Computed values

## Br₂H₆N₂Sr in C2/m, no. 12
r²SCAN+rVV10 results
electron density of states mass: 0.42 m_e
effective density of conduction states at 300 K: 6.7e+18 per cm³
distance to the next conduction band: 1.05 eV
hole mass: 3.3 m_e
hole density of states mass: 3.8 m_e
effective density of valence states at 300 K: 1.8e+20 per cm³